According to PBEsol ΔSCF on r2SCAN+rVV10 geometries, an I atom (in H2ISi; bonded to Si; accepting an H bond from O) of the adsorbed product of the step O-H* + SiH2I2 → O-SiH2I* + HI on amorphous SiO2 surface at a coverage of 4.1 OH per nm² (adsorption density 0.69 nm⁻²) (remark: its lab check passed, but had no case like this; one small patch, and a learned potential made the glass; the surface is metastable, as it has a lower form; the product may have lower forms) has a BE(I 3d5/2) relative to E_vac of the surface prior to adsorption (single-line experimental calibration) of 626.32 eV.